Simulation summary

## As grain boundary diffusion along the Σ9 (221)[11̄0] symmetric tilt boundary in fcc Cu
r²SCAN results
remark: this method missed its lab check
segregation energy from its most stable site in bulk Cu (negative if bound): -0.46 eV